[r²SCAN+U and HSE06] Sr2CrSbO6 in C2/m: strongest infrared line wavenumber = 632 1/cm, intensity of the strongest IR band = 1375 km/mol, total integrated IR intensity = 8761 km/mol, max. polar LO freq. = 783 1/cm
[r2SCAN] K6CdO4 in P6_3mc: strongest infrared line wavenumber = 233 1/cm, intensity of the strongest IR band = 890 km/mol, total integrated IR intensity = 3715 km/mol, max. polar LO freq. = 451 1/cm
[r²SCAN+rVV10 and r²SCAN] C11H10Cl2N4OZn in Fdd2: strongest infrared line wavenumber = 3398 1/cm, intensity of the strongest IR band = 1819 km/mol, total integrated IR intensity = 7728 km/mol, max. polar LO freq. = 3412 1/cm
[r²SCAN and HSE06] SrVHO2 in P4/mmm: strongest infrared line wavenumber = 1426 1/cm, intensity of the strongest IR band = 4086 km/mol, total integrated IR intensity = 8915 km/mol, max. polar LO freq. = 1676 1/cm
[r2SCAN] Zn2Ga2O5 in R3m: strongest infrared line wavenumber = 266 1/cm, intensity of the strongest IR band = 1601 km/mol, total integrated IR intensity = 5238 km/mol, max. polar LO freq. = 736 1/cm
[r2SCAN] hexagonal sodium phosphide in P6_3/mmc: strongest infrared line wavenumber = 147 1/cm, intensity of the strongest IR band = 369 km/mol, total integrated IR intensity = 1033 km/mol, max. polar LO freq. = 275 1/cm
[r2SCAN] Zn4SeS3 in P-43m: strongest infrared line wavenumber = 278 1/cm, intensity of the strongest IR band = 1471 km/mol, total integrated IR intensity = 2017 km/mol, max. polar LO freq. = 331 1/cm
[r²SCAN+U] Mg2NiO4 in Imma: strongest infrared line wavenumber = 471 1/cm, intensity of the strongest IR band = 1028 km/mol, total integrated IR intensity = 3862 km/mol, max. polar LO freq. = 758 1/cm